Relaxed structures from a DFT study of a Si dangling bond (backed by three C) near the interface of SiO2 on the polar faces of 4H-SiC

They can include metastable forms and reference structures, such as a clean host or a free molecule. Learned potentials proposed many of the starting structures, and made any amorphous part.

A reaction's end (C91H8O63Si120), relaxed in r2SCAN:
282
Lattice="11.0972 0 0 -0.4268 11.089 0 -0.8096 0.6209 25.9901" pbc="T T T"
C 4.061 4.633 0.5
C 4.931 1.631 0.641
C 3.17 7.623 0.622
C 7.959 1.039 0.73
C 0.971 5.299 0.722
C 6.157 6.861 0.695
C 8.275 9.025 0.696
C 10.85 0.109 0.756
C 1.885 2.38 0.753
C 10.013 3.049 0.777
C 7.032 3.888 0.771
C 9.183 6.064 0.808
C 0.182 8.287 0.796
C 5.302 9.814 0.777
C 2.316 10.558 0.751
Si 3.625 2.896 1.229
Si 2.753 5.851 1.165
Si 6.595 2.173 1.343
Si 5.738 5.128 1.29
Si 7.853 7.319 1.347
Si 4.877 8.083 1.328
Si 1.895 8.816 1.337
Si 7.032 10.319 1.265
Si 1.458 0.659 1.373
Si 0.605 3.577 1.377
Si 8.737 4.315 1.384
Si -0.226 6.583 1.429
Si 9.982 9.497 1.371
Si 4.032 11.04 1.356
Si 9.632 1.362 1.488
C 2.75 5.841 3.12
C 6.593 2.149 3.229
C 3.619 2.896 3.157
C 5.727 5.11 3.19
C 7.875 7.317 3.229
C 4.877 8.07 3.212
C 1.904 8.803 3.226
C 7.033 10.31 3.186
C 4.033 11.034 3.236
C 1.467 0.666 3.254
C 9.601 1.386 3.323
C 0.618 3.607 3.256
C 8.735 4.354 3.257
C -0.222 6.57 3.282
C 9.999 9.519 3.253
Si 5.309 3.385 3.838
Si 2.34 4.124 3.817
Si 4.447 6.339 3.82
Si 1.496 7.07 3.847
Si 6.59 8.569 3.832
Si 6.17 0.427 3.856
Si 3.184 1.177 3.852
Si 0.209 1.894 3.915
Si 8.297 2.63 3.885
Si 10.444 4.842 3.887
Si 7.437 5.592 3.85
Si 9.581 7.802 3.884
Si 3.605 9.305 3.861
Si 0.618 10.024 3.876
Si 8.725 10.749 3.893
C 6.169 0.416 5.749
C 5.311 3.38 5.74
C 2.342 4.125 5.73
C 7.44 5.595 5.742
C 4.452 6.342 5.725
C 1.492 7.072 5.743
C 6.588 8.565 5.732
C 3.183 1.172 5.756
C 0.2 1.897 5.79
C 8.296 2.63 5.765
C 10.442 4.849 5.766
C 9.584 7.806 5.767
C 3.606 9.303 5.756
C 0.621 10.028 5.771
C 8.723 10.754 5.775
Si 1.48 0.668 6.401
Si 9.578 1.395 6.384
Si 6.584 2.137 6.375
Si 3.611 2.893 6.385
Si 0.639 3.629 6.38
Si 8.726 4.359 6.37
Si 5.728 5.111 6.36
Si 2.761 5.844 6.382
Si -0.217 6.578 6.371
Si 7.863 7.327 6.36
Si 4.882 8.066 6.371
Si 1.907 8.797 6.389
Si 10.01 9.531 6.397
Si 7.014 10.277 6.393
Si 4.035 11.025 6.389
C 8.729 4.357 8.245
C 5.724 5.113 8.244
C -0.213 6.583 8.247
C 7.859 7.335 8.236
C 1.478 0.672 8.29
C 9.576 1.393 8.258
C 6.58 2.129 8.259
C 3.611 2.888 8.285
C 0.643 3.63 8.259
C 2.758 5.844 8.28
C 4.883 8.065 8.268
C 1.907 8.798 8.28
C 10.011 9.537 8.282
C 7.013 10.281 8.286
C 4.033 11.022 8.285
Si 6.99 3.861 8.839
Si 9.159 6.114 8.825
Si 7.872 0.92 8.916
Si 4.88 1.654 8.94
Si 1.908 2.403 8.927
Si 10.038 3.11 8.852
Si 4.03 4.612 8.926
Si 1.054 5.349 8.916
Si 6.161 6.833 8.89
Si 3.185 7.566 8.927
Si 0.199 8.302 8.905
Si 8.295 9.048 8.901
Si 5.306 9.785 8.923
Si 2.33 10.525 8.92
Si -0.664 11.269 8.908
C 10.049 3.1 10.715
C 6.98 3.852 10.691
C 9.158 6.12 10.669
C 7.876 0.925 10.83
C 1.905 2.413 10.834
C 4.03 4.617 10.832
C 1.053 5.345 10.824
C 6.162 6.832 10.791
C 3.19 7.57 10.833
C 0.194 8.298 10.795
C 8.294 9.047 10.801
C 5.308 9.787 10.831
C 2.324 10.526 10.804
C -0.669 11.279 10.803
C 4.878 1.654 10.867
Si 8.728 4.359 11.106
Si 1.475 0.678 11.415
Si 5.761 5.094 11.398
Si -0.25 6.561 11.403
Si 7.879 7.296 11.378
Si 10.017 9.546 11.39
Si 7.017 10.282 11.443
Si 9.586 1.432 11.454
Si 6.601 2.168 11.453
Si 3.599 2.908 11.504
Si 0.604 3.629 11.464
Si 2.752 5.858 11.502
Si 4.894 8.062 11.473
Si 1.896 8.794 11.451
Si 4.016 11.002 11.481
C 8.731 4.34 12.832
C 1.471 0.685 13.276
C 5.808 5.085 13.281
C -0.298 6.529 13.282
C 7.891 7.274 13.298
C 1.879 8.806 13.307
C 10.015 9.559 13.275
C 7.021 10.282 13.343
C 9.584 1.457 13.439
C 6.616 2.181 13.39
C 0.562 3.636 13.421
C 2.771 5.872 13.397
C 4.916 8.059 13.421
C 4.019 10.987 13.402
C 3.579 2.921 13.465
Si 9.597 7.803 13.739
Si 7.625 5.429 13.809
Si 8.35 2.882 13.889
Si 10.191 4.803 13.851
Si 4.532 6.298 13.939
Si 0.638 10.045 13.894
Si 8.73 10.786 13.922
Si 6.16 0.437 13.964
Si 3.162 1.151 13.966
Si 0.228 1.886 14.003
Si 5.338 3.416 13.97
Si 6.654 8.529 13.957
Si 3.544 9.225 14.035
Si 2.251 4.209 14.055
Si 1.366 7.104 14.149
C 8.715 4.412 15.158
O 9.592 7.925 15.501
O 0.638 10.22 15.549
O 6.062 0.436 15.584
O 2.956 1.017 15.6
O 5.499 3.624 15.606
O 4.812 6.177 15.57
O 7.051 8.526 15.601
O 8.76 10.525 15.573
O 0.426 1.67 15.668
O 2.025 4.415 15.687
O 3.356 8.984 15.667
H -0.551 7.817 15.814
Si 1.527 0.553 16.231
H 8.693 4.446 16.244
Si 8.463 9.067 16.18
Si 5.188 4.919 16.531
Si 6.22 0.744 17.145
H 10.403 1.758 17.107
Si 2.402 5.129 17.098
O 2.442 6.742 17.088
Si 3.06 8.242 17.093
O 7.438 1.788 17.32
O 3.891 4.588 17.438
O 6.291 5.277 17.656
O 8.829 8.931 17.711
O 4.881 1.422 17.768
O 4.518 8.188 17.798
O 6.115 10.387 17.833
O 1.222 11.506 17.834
O 10 1.504 17.951
O 2.057 9.091 18.05
O 1.499 4.585 18.332
Si 8.6 2.145 18.388
O 8.735 3.766 18.521
Si 5.578 9.067 18.619
O 8.967 6.474 18.701
Si 1.478 10.317 18.936
Si 8.401 7.973 18.957
O 6.792 8.065 19.002
Si 4.555 2.21 19.154
Si 5.888 5.031 19.248
O 2.995 2.604 19.278
O 5.504 3.472 19.405
Si 8.71 5.066 19.488
Si 1.883 3.706 19.652
H 4.841 5.926 19.729
O 0.061 10.016 19.651
O 8.149 1.443 19.777
O 4.895 9.579 19.975
O 7.234 5.231 20.132
O 0.529 2.994 20.195
O 2.518 10.643 20.157
O 4.955 1.172 20.319
O 9.043 8.589 20.286
O 9.807 4.867 20.648
Si 4.065 10.761 20.675
Si -1.003 9.696 20.824
O 2.436 4.651 20.88
Si 8.662 1.165 21.28
Si -0.512 3.598 21.296
O 9.25 10.986 21.311
O 9.519 2.474 21.722
O 1.051 6.698 21.752
O -0.226 9.027 22.077
O 7.346 0.928 22.211
Si 1.653 5.248 22.176
O 4.521 10.651 22.227
O 0.413 4.215 22.498
Si 0.197 7.636 22.759
Si 5.619 11.517 23.069
O 9.965 6.797 23.199
O 2.533 5.513 23.508
O 5.213 1.565 23.826
O 1.144 7.915 24.047
O 8.833 4.46 24.093
O 4.11 3.7 24.22
O 9.763 2.031 24.311
O 5.082 5.989 24.307
O 3.937 8.182 24.265
O 6.678 8.246 24.274
O 2.386 10.115 24.329
O 8.708 10.375 24.327
O 6.16 10.652 24.309
O -0.002 11.237 24.326
O 2.618 1.584 24.362
Si 9.589 5.877 24.469
Si 3.681 5.176 24.606
Si 4.072 2.204 24.748
Si 5.322 7.512 24.818
Si 2.443 8.561 24.765
Si 7.317 9.669 24.835
Si 1.498 11.319 24.9
Si 9.632 11.625 24.883
Si 8.797 3.122 25.041
O 7.443 2.142 25.32
O -0.093 5.665 25.28
O 8.547 6.764 25.349
H 0.994 3.012 25.647
H 6.254 4.497 25.667
H -0.647 8.861 25.691
H 4.459 10.445 25.675

A reaction's end (C91H8O63Si120), relaxed in r2SCAN:
282
Lattice="11.0972 0 0 -0.4268 11.089 0 -0.8096 0.6209 25.9901" pbc="T T T"
C 4.061 4.632 0.496
C 4.933 1.631 0.639
C 3.171 7.623 0.618
C 7.962 1.038 0.728
C 0.973 5.299 0.72
C 6.158 6.86 0.691
C 8.276 9.026 0.692
C 10.851 0.109 0.754
C 1.887 2.38 0.752
C 10.014 3.049 0.776
C 7.034 3.888 0.769
C 9.184 6.065 0.807
C 0.184 8.287 0.794
C 5.305 9.814 0.775
C 2.318 10.558 0.75
Si 3.627 2.896 1.228
Si 2.755 5.851 1.164
Si 6.598 2.173 1.34
Si 5.74 5.127 1.287
Si 7.855 7.319 1.345
Si 4.878 8.083 1.326
Si 1.896 8.816 1.336
Si 7.034 10.319 1.265
Si 1.46 0.659 1.372
Si 0.607 3.577 1.376
Si 8.739 4.316 1.383
Si -0.224 6.583 1.429
Si 9.984 9.497 1.369
Si 4.035 11.04 1.355
Si 9.634 1.363 1.487
C 2.754 5.842 3.118
C 6.598 2.15 3.228
C 3.623 2.897 3.155
C 5.732 5.11 3.188
C 7.879 7.318 3.227
C 4.881 8.07 3.21
C 1.908 8.803 3.224
C 7.038 10.31 3.185
C 4.038 11.034 3.234
C 1.471 0.667 3.252
C 9.605 1.387 3.322
C 0.622 3.608 3.254
C 8.739 4.355 3.256
C -0.218 6.571 3.282
C 10.003 9.519 3.251
Si 5.314 3.386 3.837
Si 2.344 4.125 3.816
Si 7.442 5.593 3.85
Si 4.452 6.339 3.819
Si 1.5 7.071 3.847
Si 6.595 8.569 3.832
Si 6.175 0.428 3.855
Si 3.188 1.177 3.85
Si 0.214 1.895 3.915
Si 8.303 2.632 3.885
Si 10.449 4.843 3.887
Si 9.585 7.803 3.884
Si 3.61 9.305 3.86
Si 0.622 10.025 3.875
Si 8.73 10.749 3.893
C 6.177 0.417 5.748
C 5.319 3.381 5.738
C 2.348 4.125 5.728
C 7.448 5.596 5.742
C 4.459 6.342 5.724
C 1.499 7.073 5.743
C 6.596 8.565 5.732
C 3.19 1.172 5.753
C 0.206 1.898 5.789
C 8.304 2.632 5.766
C 10.449 4.85 5.766
C 9.591 7.807 5.767
C 3.613 9.303 5.755
C 0.627 10.029 5.769
C 8.731 10.755 5.775
Si 1.487 0.669 6.399
Si 9.586 1.396 6.386
Si 6.593 2.139 6.375
Si 3.618 2.893 6.382
Si 0.646 3.63 6.381
Si 8.735 4.362 6.374
Si 5.737 5.111 6.36
Si 2.768 5.844 6.382
Si -0.21 6.579 6.374
Si 7.872 7.327 6.364
Si 4.891 8.066 6.369
Si 1.913 8.797 6.389
Si 10.017 9.531 6.399
Si 7.022 10.278 6.393
Si 4.044 11.026 6.385
C 5.736 5.114 8.243
C -0.204 6.585 8.25
C 7.872 7.334 8.242
C 1.485 0.674 8.288
C 9.585 1.394 8.259
C 6.592 2.132 8.258
C 3.621 2.888 8.28
C 0.652 3.632 8.26
C 8.74 4.362 8.252
C 2.767 5.843 8.28
C 4.894 8.064 8.265
C 1.914 8.799 8.279
C 10.02 9.537 8.285
C 7.024 10.282 8.286
C 4.044 11.023 8.282
Si 7.004 3.863 8.844
Si 9.174 6.119 8.842
Si 7.883 0.921 8.917
Si 4.892 1.658 8.933
Si 1.918 2.404 8.925
Si 10.047 3.111 8.856
Si 4.043 4.61 8.921
Si 1.06 5.352 8.922
Si 6.174 6.833 8.893
Si 3.195 7.567 8.921
Si 0.207 8.301 8.913
Si 8.306 9.048 8.909
Si 5.318 9.785 8.917
Si 2.339 10.527 8.912
Si -0.656 11.268 8.911
C 10.06 3.1 10.717
C 6.999 3.855 10.697
C 9.18 6.128 10.691
C 7.888 0.926 10.83
C 1.916 2.413 10.833
C 4.05 4.61 10.822
C 1.06 5.349 10.83
C 6.178 6.832 10.795
C 3.2 7.569 10.827
C 0.203 8.299 10.805
C 8.305 9.048 10.806
C 5.32 9.784 10.825
C 2.336 10.53 10.794
C -0.659 11.276 10.806
C 4.894 1.659 10.861
Si 8.747 4.366 11.118
Si 1.483 0.677 11.41
Si 5.777 5.094 11.401
Si 7.897 7.301 11.405
Si 1.902 8.797 11.435
Si 10.024 9.543 11.411
Si 7.031 10.282 11.444
Si 4.032 11.009 11.449
Si 9.598 1.431 11.458
Si 6.618 2.171 11.455
Si 3.611 2.905 11.499
Si 0.613 3.632 11.462
Si 2.768 5.846 11.482
Si -0.23 6.57 11.455
Si 4.906 8.057 11.457
C 8.755 4.349 12.844
C 1.483 0.681 13.275
C 5.827 5.084 13.289
C 7.908 7.277 13.307
C 1.893 8.817 13.297
C 10.024 9.558 13.283
C 7.03 10.283 13.337
C 9.596 1.457 13.442
C 6.634 2.183 13.397
C 0.575 3.635 13.411
C 2.804 5.844 13.353
C -0.255 6.547 13.355
C 4.92 8.052 13.428
C 4.041 10.998 13.373
C 3.593 2.909 13.476
Si 7.648 5.442 13.818
Si 8.373 2.89 13.897
Si 10.214 4.817 13.873
Si 4.538 6.28 13.931
Si 9.616 7.81 13.883
Si 3.567 9.248 13.901
Si 0.624 10.041 13.893
Si 8.742 10.782 13.941
Si 6.187 0.438 13.96
Si 3.169 1.139 13.953
Si 0.239 1.892 13.986
Si 5.355 3.416 13.975
Si 2.261 4.204 14.034
Si 6.67 8.53 13.977
Si 1.477 7.093 14.165
C 8.73 4.407 15.168
O 9.518 7.962 15.514
O 6.012 0.421 15.583
O 2.989 0.892 15.603
O 5.5 3.628 15.614
O 4.758 6.169 15.577
O 6.969 8.586 15.618
O 0.636 10.216 15.551
O 8.723 10.538 15.58
O 0.467 1.698 15.657
O 2.017 4.421 15.668
O 3.361 9.215 15.727
H 3.325 10.164 15.992
Si 8.471 9.027 16.148
Si 1.502 0.546 16.226
H 8.704 4.445 16.254
Si 5.163 4.915 16.538
Si 6.203 0.751 17.141
H 10.405 1.82 17.093
Si 2.369 5.075 17.106
O 2.381 6.7 17.195
Si 2.981 8.181 17.169
O 7.44 1.767 17.309
O 3.865 4.56 17.44
O 4.864 1.467 17.732
O 6.251 5.281 17.674
O 8.718 8.987 17.723
O 1.635 0.427 17.83
O 4.479 8.169 17.751
O 10.012 1.555 17.936
O 6.013 10.397 17.862
O 2.034 9.12 18.061
O 1.464 4.505 18.32
Si 8.595 2.157 18.376
O 8.692 3.779 18.512
Si 5.528 9.046 18.619
O 8.922 6.494 18.704
Si 8.351 7.995 18.94
O 6.731 8.051 19.02
Si 1.428 10.344 18.955
Si 4.545 2.203 19.148
O 2.981 2.571 19.307
Si 5.866 5.028 19.268
O 5.479 3.468 19.431
Si 8.685 5.081 19.481
O 0.013 10.024 19.642
Si 1.858 3.667 19.665
O 8.155 1.442 19.762
H 4.813 5.916 19.751
O 4.781 9.506 19.963
O 7.214 5.227 20.146
O 0.508 2.961 20.221
O 2.468 10.664 20.174
O 4.968 1.122 20.264
O 8.987 8.603 20.285
O 9.801 4.868 20.623
Si 4.03 10.74 20.666
Si 10.049 9.694 20.823
O 2.408 4.64 20.87
Si 8.644 1.173 21.275
Si -0.538 3.601 21.299
O 9.235 10.998 21.324
O 9.48 2.491 21.728
O 1.048 6.7 21.746
O -0.249 9.021 22.059
O 7.319 0.931 22.192
Si 1.638 5.246 22.172
O 4.506 10.648 22.211
O 0.389 4.225 22.496
Si 0.189 7.639 22.751
Si 5.604 11.511 23.059
O 9.963 6.795 23.196
O 2.526 5.504 23.5
O 5.2 1.557 23.819
O 1.142 7.926 24.034
O 8.834 4.46 24.092
O 4.112 3.699 24.216
O 9.767 2.032 24.31
O 5.076 5.99 24.301
O 3.936 8.183 24.26
O 6.677 8.243 24.271
O 2.389 10.12 24.327
O 8.704 10.378 24.323
O 6.155 10.646 24.292
O -0.002 11.231 24.325
O 2.611 1.589 24.363
Si 9.591 5.877 24.468
Si 3.677 5.174 24.601
Si 4.068 2.204 24.747
Si 5.32 7.512 24.814
Si 2.442 8.564 24.76
Si 7.314 9.669 24.829
Si 1.496 11.319 24.899
Si 9.632 11.625 24.881
Si 8.798 3.121 25.04
O 7.444 2.139 25.317
O -0.091 5.668 25.278
O 8.549 6.764 25.348
H 0.995 3.012 25.647
H 6.257 4.497 25.664
H -0.645 8.86 25.689
H 4.463 10.446 25.673

A reaction's end (C91H8O63Si120), relaxed in r2SCAN:
282
Lattice="11.0972 0 0 -0.4268 11.089 0 -0.8096 0.6209 25.9901" pbc="T T T"
C 4.063 4.633 0.503
C 4.933 1.633 0.64
C 3.172 7.623 0.619
C 7.963 1.039 0.727
C 0.974 5.3 0.72
C 6.159 6.861 0.693
C 8.277 9.025 0.693
C 10.852 0.11 0.754
C 1.888 2.38 0.752
C 10.016 3.05 0.776
C 7.035 3.888 0.769
C 9.185 6.065 0.807
C 0.185 8.287 0.794
C 5.305 9.814 0.775
C 2.319 10.558 0.75
Si 3.627 2.896 1.23
Si 2.756 5.852 1.166
Si 6.598 2.173 1.34
Si 5.741 5.128 1.29
Si 7.855 7.32 1.345
Si 4.879 8.083 1.326
Si 1.897 8.816 1.336
Si 7.035 10.319 1.264
Si 1.461 0.659 1.372
Si 0.608 3.577 1.376
Si 8.74 4.316 1.383
Si -0.223 6.584 1.428
Si 9.985 9.497 1.37
Si 4.035 11.04 1.355
Si 9.635 1.363 1.487
C 2.753 5.841 3.119
C 6.597 2.149 3.227
C 3.623 2.896 3.156
C 5.732 5.11 3.188
C 7.878 7.317 3.227
C 4.88 8.07 3.209
C 1.907 8.803 3.224
C 7.037 10.31 3.184
C 4.037 11.034 3.234
C 1.471 0.666 3.252
C 9.605 1.386 3.321
C 0.621 3.607 3.254
C 8.739 4.354 3.255
C -0.219 6.57 3.281
C 10.003 9.519 3.251
Si 5.313 3.385 3.836
Si 2.343 4.124 3.816
Si 7.442 5.593 3.849
Si 4.451 6.339 3.818
Si 1.499 7.07 3.846
Si 6.594 8.569 3.831
Si 6.174 0.427 3.854
Si 3.187 1.176 3.851
Si 0.213 1.894 3.914
Si 8.302 2.63 3.883
Si 10.448 4.842 3.886
Si 9.585 7.802 3.883
Si 3.609 9.304 3.86
Si 0.622 10.024 3.874
Si 8.729 10.749 3.892
C 6.174 0.415 5.747
C 5.317 3.379 5.737
C 2.347 4.124 5.728
C 7.446 5.595 5.739
C 4.457 6.341 5.723
C 1.497 7.072 5.742
C 6.592 8.564 5.731
C 3.187 1.17 5.753
C 0.204 1.896 5.788
C 8.301 2.63 5.763
C 10.447 4.849 5.764
C 9.588 7.806 5.765
C 3.61 9.301 5.754
C 0.625 10.027 5.769
C 8.728 10.753 5.773
Si 1.485 0.666 6.399
Si 9.583 1.394 6.383
Si 6.59 2.136 6.373
Si 3.616 2.891 6.38
Si 0.643 3.628 6.378
Si 8.732 4.36 6.369
Si 5.734 5.11 6.357
Si 2.766 5.843 6.38
Si -0.213 6.578 6.371
Si 7.868 7.326 6.361
Si 4.887 8.065 6.37
Si 1.911 8.796 6.39
Si 10.015 9.53 6.398
Si 7.019 10.276 6.393
Si 4.04 11.023 6.386
C 8.735 4.358 8.245
C 5.732 5.112 8.239
C -0.208 6.584 8.247
C 7.866 7.334 8.236
C 1.483 0.669 8.288
C 9.582 1.391 8.256
C 6.587 2.127 8.256
C 3.618 2.885 8.278
C 0.648 3.63 8.257
C 2.763 5.842 8.278
C 4.888 8.063 8.266
C 1.911 8.796 8.28
C 10.016 9.535 8.283
C 7.019 10.28 8.285
C 4.039 11.019 8.282
Si 10.042 3.108 8.848
Si 6.997 3.86 8.837
Si 9.166 6.116 8.832
Si 7.879 0.918 8.915
Si 4.888 1.65 8.932
Si 1.914 2.4 8.917
Si 4.04 4.609 8.914
Si 1.057 5.351 8.915
Si 6.168 6.832 8.891
Si 3.19 7.565 8.926
Si 0.204 8.301 8.912
Si 8.302 9.046 8.906
Si 5.313 9.783 8.922
Si 2.336 10.521 8.919
Si -0.659 11.265 8.909
C 10.052 3.096 10.711
C 6.991 3.85 10.689
C 9.167 6.123 10.676
C 7.884 0.923 10.828
C 1.912 2.409 10.825
C 4.044 4.61 10.815
C 1.055 5.348 10.824
C 6.17 6.831 10.789
C 3.194 7.566 10.836
C 0.199 8.298 10.802
C 8.301 9.046 10.802
C 5.314 9.783 10.826
C 2.331 10.522 10.804
C -0.663 11.274 10.804
C 4.89 1.648 10.861
Si 8.737 4.363 11.107
Si 1.48 0.671 11.409
Si 0.606 3.629 11.435
Si 5.773 5.094 11.39
Si -0.246 6.571 11.434
Si 7.888 7.299 11.397
Si 10.02 9.54 11.41
Si 7.024 10.278 11.444
Si 9.594 1.426 11.454
Si 6.613 2.166 11.45
Si 3.613 2.901 11.473
Si 2.762 5.847 11.479
Si 4.901 8.059 11.471
Si 1.895 8.79 11.462
Si 4.024 10.995 11.475
C 8.743 4.341 12.833
C 1.483 0.681 13.273
C 5.822 5.082 13.278
C -0.287 6.542 13.315
C 7.898 7.277 13.297
C 1.88 8.802 13.321
C 10.02 9.561 13.282
C 7.024 10.282 13.335
C 9.594 1.456 13.447
C 6.628 2.178 13.387
C 3.598 2.907 13.45
C 0.568 3.635 13.4
C 2.798 5.845 13.376
C 4.914 8.055 13.415
C 4.03 10.982 13.396
Si 7.641 5.445 13.804
Si 8.363 2.886 13.891
Si 2.275 4.183 13.909
Si 10.195 4.827 13.852
Si 4.551 6.296 13.923
Si 9.602 7.81 13.867
Si 0.626 10.04 13.9
Si 8.733 10.776 13.94
Si 6.173 0.429 13.965
Si 3.176 1.135 13.953
Si 0.238 1.883 13.973
Si 5.361 3.416 13.96
Si 6.656 8.528 13.972
Si 3.546 9.222 14.033
Si 1.405 7.074 14.167
C 8.725 4.409 15.158
O 9.515 7.956 15.499
O 0.631 10.28 15.55
O 6.053 0.446 15.584
O 2.985 1.042 15.596
O 5.496 3.623 15.601
O 4.777 6.17 15.564
O 6.97 8.581 15.611
O 8.724 10.536 15.578
O 0.517 1.792 15.672
O 3.362 9.017 15.674
O 1.88 4.33 15.753
H 1.34 3.533 15.979
Si 8.47 9.021 16.141
Si 1.559 0.579 16.232
H 8.702 4.454 16.244
Si 5.181 4.92 16.516
Si 6.201 0.747 17.145
H 10.337 1.72 17.051
O 2.414 6.769 17.127
Si 3.051 8.282 17.092
Si 2.387 5.188 17.198
O 7.422 1.791 17.329
O 3.849 4.566 17.382
O 4.863 1.457 17.749
O 6.251 5.281 17.664
O 8.731 8.979 17.713
O 1.66 0.46 17.835
O 4.499 8.175 17.804
O 9.998 1.542 17.937
O 6.049 10.405 17.87
O 2.058 9.132 18.051
Si 8.587 2.16 18.385
O 1.478 4.572 18.37
O 8.714 3.782 18.521
Si 5.551 9.062 18.636
O 8.935 6.493 18.709
Si 8.37 8.001 18.941
Si 1.464 10.349 18.938
O 6.755 8.061 19.041
Si 4.547 2.208 19.152
O 2.981 2.599 19.289
Si 5.872 5.041 19.263
O 5.465 3.488 19.414
Si 8.692 5.086 19.488
O 0.044 10.047 19.638
Si 1.871 3.681 19.702
H 4.816 5.934 19.732
O 8.156 1.458 19.778
O 4.839 9.549 19.99
O 7.216 5.229 20.143
O 0.511 2.983 20.225
O 2.494 10.675 20.168
O 4.963 1.159 20.297
O 9.026 8.609 20.275
O 9.797 4.876 20.643
Si 4.046 10.761 20.678
Si 10.079 9.708 20.811
O 2.428 4.64 20.906
Si 8.654 1.173 21.284
Si -0.538 3.61 21.314
O 9.251 11.003 21.318
O 9.491 2.492 21.739
O 1.049 6.701 21.752
O -0.23 9.032 22.056
O 7.333 0.929 22.205
Si 1.64 5.254 22.197
O 4.504 10.668 22.23
O 0.393 4.228 22.51
Si 0.191 7.648 22.752
Si 5.611 11.521 23.071
O 9.963 6.805 23.197
O 2.522 5.52 23.523
O 5.216 1.573 23.832
O 1.141 7.929 24.038
O 8.839 4.463 24.091
O 4.099 3.702 24.215
O 9.773 2.034 24.312
O 5.079 5.989 24.306
O 3.937 8.181 24.261
O 6.678 8.246 24.271
O 2.393 10.119 24.329
O 8.706 10.38 24.324
O 6.157 10.65 24.303
O 0 11.232 24.325
O 2.617 1.585 24.36
Si 9.592 5.882 24.467
Si 3.679 5.177 24.613
Si 4.069 2.207 24.749
Si 5.322 7.513 24.816
Si 2.444 8.563 24.761
Si 7.317 9.67 24.831
Si 1.499 11.319 24.899
Si 9.634 11.626 24.882
Si 8.803 3.124 25.04
O 7.45 2.14 25.317
O -0.09 5.671 25.277
O 8.547 6.765 25.348
H 0.998 3.012 25.647
H 6.258 4.498 25.665
H -0.644 8.861 25.689
H 4.462 10.446 25.673
